Calculated properties

In3Ag3Mg (R-3) by r²SCAN → shear elastic modulus 30.1 GPa, Young's modulus 77.7 GPa, Poisson's ratio 0.29, calculated density 7.40 g cm⁻³, K 59.5 GPa, AU 0.86
CuGd2CsTe4 (C2/m) by r2SCAN+rVV10 → magnetization M 0.00 Bohr magnetons per atom
La2PdAu3Zn4 (P-4m2) by r²SCAN → 11 component of the elastic stiffness tensor in Voigt notation 106 GPa, 12 component of the elastic stiffness tensor in Voigt notation 79.8 GPa, 13 component of the elastic stiffness tensor in Voigt notation 92.0 GPa, 33 component of the elastic stiffness tensor in Voigt notation 104 GPa, 44 component of the elastic stiffness tensor in Voigt notation 14.6 GPa, 66 component of the elastic stiffness tensor in Voigt notation -0.3 GPa
SrAtF (P4/nmm) by r2SCAN+rVV10 → principal EFG component Vzz at the F site -0.57 ×10²¹ V/m², EFG asymmetry (F) 0.00
C12H11BrO2 (P21) by r2SCAN+rVV10 shifted to the HSE06 gap → refractive index at 589 nm at 38° to the c axis 1.72, refractive index nb at 589 nm 1.76, principal refractive index at 589 nm (39° from a) 1.90
WBi2YO8 (Cmmm) by r²SCAN → DOS at the Fermi level 0.29 per eV per atom
Rb5CoO2Se (P4/mmm) by r2SCAN+rVV10 → separation of the two highest valence bands in the VBM spin channel 0.02 eV
Ag3LaCa2 (P4/mmm) by r²SCAN → absorptive part of the interband relative permittivity at 0.5 eV 73, absorptive part of the interband relative permittivity at 0.75 eV 44, absorptive part of the interband relative permittivity at 1 eV 22, absorptive part of the interband relative permittivity at 1.25 eV 13, absorptive part of the interband relative permittivity at 1.5 eV 9.9, absorptive part of the interband relative permittivity at 2 eV 8.2
Ir3CoFe (R3m) by r²SCAN → reflectance (λ = 450 nm) 66 %, reflectance (λ = 550 nm) 71 %, reflectance (λ = 633 nm) 75 %, reflectance (λ = 650 nm) 75 %
NbTiYO6 (P-31c) by r²SCAN → 2p orbital population per O atom (occupied states) 4.9, barycentre of the filled part of the O 2p band referenced to the valence band edge Ev -1.93 eV
CuNi (Pmmn) by r²SCAN → calculated density 9.29 g cm⁻³
AuCsO (I4/mmm) by HSE06 → theoretical band gap 2.47 eV